Simulation summary

Formula  Symmetry  Case  Method  Remark  Result
gas-phase abstraction from GeCl₄ by atomic hydrogen to form GeCl₃ and HCl  -  -  r2SCAN-D4//ωB97X-D3(BJ)  -  reaction enthalpy ΔH_r (298 K) -54.7 kJ/mol
amorphous ternary oxide containing indium and zinc in a mole ratio of 1 to 2  -  In atom (neighbours O at 2.09, 2.13, 2.16, 2.20 and 2.21 Å; nearest metal Zn at 3.14 Å; 2.42 Å from the defect) at an O vacancy (charge +1; the missing O was bonded to 3 In and 2 Zn; nearest metals Zn at 1.8 Å, In at 2.2 Å, In at 2.4 Å, Zn at 2.5 Å and In at 2.7 Å)  HSE06 on r2SCAN geometries  not checked against measurements; a learned potential made the glass; it may ionize in a larger cell; this method's Ga and In couplings were 30 to 70% too small in two measured radicals; the isotropic part lacks core polarization; this form is never the stable one in HSE06  A_iso(¹¹⁵In) 100 MHz; ¹¹⁵In hyperfine interaction along the principal axis of weakest coupling 95.0 MHz; A_mid(¹¹⁵In) (hyperfine principal value of intermediate magnitude) 96.0 MHz; principal ¹¹⁵In hyperfine coupling constant of greatest magnitude 108 MHz
cubic RhSi  P2₁3  0.2 atomic percent excess silicon  r2SCAN + transition-state theory with r2SCAN vibrations  this method missed its lab check on diffusion in compounds; a lower path may exist  activation energy for net-transport (non-tracer) diffusion of whole formula units at 300 °C 2.81 eV; log10 D of whole formula units (D in cm²/s, net transport, not tracer) at 100 °C -40.0; log10 D of whole formula units (D in cm²/s, net transport, not tracer) at 300 °C -26.7; log10 D of whole formula units (D in cm²/s, net transport, not tracer) at 400 °C -23.0; D_0 for net transport of whole formula units (not tracer) 0.01 cm²/s; V_a of D_f.u. (net-transport diffusivity of whole formula units, not tracer) 0.43 atomic volumes
amorphous-phase Ga₂O₃  -  O atom (bonded to 3 Ga; 3.25 Å from the defect) at an O vacancy (charge 0; the missing O was bonded to 3 Ga; nearest metals Ga at 1.7 Å, Ga at 1.9 Å, Ga at 3.1 Å, Ga at 3.2 Å and Ga at 3.7 Å)  HSE06 on r2SCAN geometries  such values missed their lab check; a learned potential made the glass; includes a lasting rearrangement of the glass  electric quadrupole coupling constant C_Q of the O-17 nucleus 4.91 MHz
ZnO  -  Sn-for-Zn substitution (Sn(Zn)), charge +2, atom: Zn with 4 O at 1.93 to 2.09 Å, 3.3 Å from the defect  r²SCAN  -  ground-state q_Bader(Zn) 1.28 e; Bader charge difference Δq of Zn (defective minus pristine crystal) 0.01 e
a-HfO₂ slab with 6.7 surface OH per nm²  -  reaction O-H* + MoCl5 → O-MoCl4* + HCl at a full inhibitor layer of acetic acid (bound by AcOH + OH* → C2H3O2* + H2O; 6.7 per nm²), less one molecule per cell,, 1.19 nm² periodic slab, gas held at 10 Pa  transition-state theory on rev-vdW-DF2//r2SCAN+rVV10  not checked against measurements; a surface atom is drawn up, over an unknown barrier; from a constrained structure, not a true saddle; one patch of a glass that a learned potential made; with estimated vibrations  Arrhenius activation energy at 400 °C, relative to the adsorbed state 2.94 eV; log10(k/s⁻¹) from the adsorbed state at 400 °C -8.8; lg of the reactive collision probability at the surface at 400 °C -19.3
the gas-phase dissociative ionization e⁻ + RhO(OH) → Rh(OH)⁺ + O + 2 e⁻  -  -  ωB97M-V//ωB97X-D3(BJ)  not checked against measurements; unsure, as CCSD(T) disagrees; a ground state's spin is unsure  thermochemical threshold at 0 K 12.28 eV
GaN  -  Fe at an interstitial site (Feᵢ), charge +2, spin 2, about Cs symmetry, nucleus: Fe with 3 N at 1.93 to 2.08 Å and 6 Ga at 2.31 to 2.60 Å, part of the defect and with the most spin  DD-PBE0 on HSE06 geometries  -  Voronoi spin population of the atom 3.357 electrons